Computed values

Stillinger-Weber (force field) run on Hg3SSe2 (P3m1), -1.6% uniaxial strain along [11-20] finished: lowest optical phonon at the zone centre (negative if imaginary) = 22.81 cm⁻¹
OFR2 run on Al3AuCa3Si2 (P-62m), on the lattice of Ca3NiAl3Si2 finished: density of states within about 0.2 eV of the Fermi level = 0.196 states/eV per atom